compound	symmetry	method	result
Ca2PtAl3	P63/mmc	DFT-LDA	DOS near E_F (about ±0.4 eV) 0.378 states/eV per atom
ordered ZrRhIn0.5Ga0.5	Amm2	AM05	calculated band gap 0.00 eV